{"formula": "Al4 I1 K1 O6", "sg": "P6/mmm, hexagonal", "xc": "MACE-MPA-0 (machine-learned potential)", "E_f [eV atom⁻¹]": -2.42}
{"formula": "Al1 Ga1 Lu2 O6", "sg": "R3, rhombohedral", "xc": "r2SCAN meta-GGA", "conduction-band effective mass [m_0]": 0.40}
{"formula": "Al4 Ti1", "sg": "R-3m, rhombohedral", "xc": "DFT (PBE)", "mean atomic volume [Å^3/atom]": 16.7}
{"formula": "Sb2O2ClBr", "case": "sheet, +4.8% uniaxial strain in its plane, at right angles to a shortest lattice vector", "xc": "PET-OMat-S+D3(BJ) (machine-learned potential)", "strain energy Es [meV atom⁻¹]": 4.722, "uniaxial stress (tension positive) [N/m]": 1.143}
{"formula": "Mo3 S8 W1", "sg": "Imm2, orthorhombic", "case": "+2% equibiaxial strain in (010)", "xc": "vdW-DF-C09", "theoretical minimum vertical band gap [eV]": 1.199}
{"formula": "Zn2SSe", "sg": "I-42m", "xc": "r2SCAN meta-GGA", "theoretical energy gap [eV]": 2.29}
{"formula": "Ga1 Te1", "case": "two-dimensional crystal, in-plane uniaxial ε = +4%, ⊥ shortest lattice translation", "xc": "PBEsol+D3", "harmonic mean of the directional hole effective masses [m_0]": 0.348}
{"formula": "In2 Lu1 Mn1 Ni4", "sg": "R-3m, rhombohedral", "case": "+1.6% equibiaxial strain in (0001)", "xc": "PET-OMat-S (machine-learned potential)", "mean atomic volume [Å^3/atom]": 15.5}
{"formula": "Al1 In2 O6 Sc1", "sg": "R3, rhombohedral", "xc": "DFT-LDA", "theoretical energy gap [eV]": 2.68}
{"formula": "LaYGeI2", "case": "sheet, -0.75% biaxial strain in its plane", "xc": "HSE06@PBE", "theoretical minimum vertical band gap [eV]": 0.934}
{"formula": "Hf1 S1 Se1", "sg": "P3m1, trigonal", "case": "under uniaxial strain of -4.5% in the [0001] direction", "xc": "PBE+D3(BJ)", "softest optical mode frequency at q = 0 (negative if unstable) [1/cm]": 115.0}
{"formula": "F1 Mg1 N1 Zn1", "sg": "P-6m2, hexagonal", "case": "-2% equibiaxial strain in (0001)", "xc": "SevenNet-0 (machine-learned potential)", "remark": "without LO-TO splitting", "highest-frequency Γ mode without LO–TO splitting [1/cm]": 457}
{"formula": "rock salt GeC", "sg": "Fm-3m, cubic", "xc": "PBE+D3(BJ)", "remark": "doubtful", "energy difference ΔE with respect to the P63/mmc phase [meV atom⁻¹]": 260.1}
{"formula": "Ag2Cl3", "sg": "R-3c", "case": "on the lattice of Ag2Br3", "xc": "GFN1-xTB (tight binding)", "DOS near EF (about ±0.2 eV) [states/eV per atom]": 1.397}
{"formula": "Fe1 Mn1 Te2", "sg": "P-3m1, trigonal", "xc": "r2SCAN meta-GGA", "net magnetic moment μ [Bohr magnetons per atom]": 1.26}
{"formula": "Br1 Ga2 Sb1", "sg": "P-6m2, hexagonal", "xc": "rev-vdW-DF2", "DOS near EF (about ±0.2 eV) [states/eV per atom]": 0.221}
{"formula": "Al2 Ir1", "sg": "P4/mmm, tetragonal", "xc": "DFT (PBE)", "softest optical mode frequency at q = 0 (negative if unstable) [1/cm]": 185.9}
{"formula": "Nb1 O8 Ti2 W1", "sg": "P2/m, monoclinic", "xc": "DFT (PBEsol)", "E_f [eV atom⁻¹]": -2.69}
{"formula": "Cd1 O3 V1", "sg": "Cmcm, orthorhombic", "xc": "MACE-MPA-0 (machine-learned potential)", "G_VRH [GPa]": 11.13, "polycrystalline Young's modulus (Hill) [GPa]": 32.01, "Poisson's ratio from the Hill-averaged bulk and shear moduli": 0.437, "longitudinal wave velocity of the polycrystalline aggregate [km/s]": 4.926, "aggregate shear-wave velocity VS [km/s]": 1.644, "Debye temperature from elastic constants [K]": 216.4}
{"formula": "antiperovskite Na3OI", "case": "(001)-plane biaxial strain: +2.4%, cell clamped out of plane", "xc": "DFT (PBE)", "remark": "without LO-TO splitting", "highest-frequency Γ mode without LO–TO splitting [1/cm]": 295}
{"formula": "Al1 Ga4 N5", "sg": "R3m, rhombohedral", "xc": "GFN1-xTB (tight binding)", "bulk modulus [GPa]": 98}
{"formula": "LaGe2TaO8", "sg": "I-4m2", "case": "on the lattice of LaSi2TaO8", "xc": "rSCAN", "theoretical energy gap [eV]": 3.91}
{"formula": "rock salt TiN", "case": "(001)-plane biaxial strain: +1.5%, cell clamped out of plane", "xc": "DFT (PBEsol)", "remark": "without LO-TO splitting", "highest-frequency Γ mode without LO–TO splitting [1/cm]": 533}
{"formula": "O6 Pb1 Sr1 Ti2", "sg": "Fm-3m, cubic", "case": "under uniaxial strain of +0.75% in the [111] direction", "xc": "DFT (PBE)", "remark": "doubtful", "conduction-band effective mass [m_0]": 0.63}
{"formula": "B1 AgCl", "xc": "r2SCAN meta-GGA", "calculated density [g/cc]": 5.594, "average distance from each atom to its closest neighbor [Å]": 2.771, "unit-cell edge length a [Å]": 5.541, "mean distance between the silver site and the 6 closest atoms [Å]": 2.771, "measured": "density 5.56 g/cm³ (single crystal, 293 K), a = 5.549 Å (chlorargyrite)"}
{"formula": "WSSe", "sg": "Cm", "xc": "GFN1-xTB (tight binding)", "remark": "doubtful", "conduction-band effective mass [m_0]": 0.65}
{"formula": "O4 Si1 Ti1", "sg": "Cmmm, orthorhombic", "case": "+1% equibiaxial strain in (001)", "xc": "DFT-LDA", "harmonic mean of the directional hole effective masses [m_0]": 1.812, "strain energy Es [meV atom⁻¹]": 2.686, "direction-averaged in-plane stress σip (positive for tension) [GPa]": 4.749}
{"formula": "Cd1 Cr6 Ge1", "sg": "Pm-3, cubic", "xc": "MACE-MPA-0 (machine-learned potential)", "remark": "without LO-TO splitting", "highest-frequency Γ mode without LO–TO splitting [1/cm]": 242}
{"formula": "B1 Pt3 Sc1", "sg": "Pm-3m, cubic", "case": "in the ScRh3B lattice", "xc": "r2SCAN meta-GGA", "average distance from each atom to its closest neighbor [Å]": 2.218, "mean distance between the platinum site and the 2 closest atoms [Å]": 2.048}
{"formula": "Au4 Cu3 Pd1 Sn4", "sg": "C2/m, monoclinic", "xc": "DFT-LDA", "remark": "without LO-TO splitting", "highest-frequency Γ mode without LO–TO splitting [1/cm]": 202}
{"formula": "C1 Mn2 Re1 Sn1", "sg": "P4/mmm, tetragonal", "xc": "MACE-MPA-0 (machine-learned potential)", "bulk modulus [GPa]": 133}
{"formula": "V2PBr", "sg": "Amm2", "case": "at 2.5 GPa", "xc": "DFT (PBE)", "net magnetic moment μ [Bohr magnetons per atom]": 0.16}